Pb2SeTe [Pm], Sb substituting for Te (site 2 of 3), 1 in 6 by DFT (LDA) (remark: doubtful: it includes the strain energy of another functional's geometry) → substitution energy E_sub 1.0 eV
MnPdS2 [R-3m], (10-10) surface, 5.4 Å film by vdW-DF-C09 → theoretical bandgap energy 0.0 eV
Cs3CoCl5 [I4/mcm], neutral Cu interstitial, 36-atom cell by hybrid DFT (HSE06) → theoretical energy gap between occupied and unoccupied states 1.062 eV, M_tot per cell 11 Bohr magnetons, maximum spin magnetic moment on a single atom 2.644 Bohr magnetons
monoclinic Sn₂Si₆C₅Ge₃ [Pm], neutral Ge_Sn center (next to 3 C and 1 Ge), 32-atom cell, from the pure elements by mBEEF (remark: doubtful: it includes the strain energy of another functional's geometry) → E_f -0.5 eV
monoclinic CaYO₄ [Cm], P_O center (site 2 of 4), 25% P by DFT (r2SCAN) → DOS within ~0.4 eV of EF 0.256 states/eV per atom
(100)-oriented monoclinic FePt₂Ni₆ surface [C2/m], 7.7 Å film by r2SCAN+rVV10 → work function φ 4.6 eV
orthorhombic RbKPtTe₂ [Imm2], Cs_Rb center, 1 in 8 by HISS → theoretical maximum bandgap in the neighbourhood of the Fermi energy 1.954 eV, theoretical energy gap between occupied and unoccupied states 1.954 eV
(112̄0)-oriented hexagonal Mg₃Ga surface [P6̄m2], 4.8 Å film by DFT (PBEsol) → surface formation energy 0.8 J/m2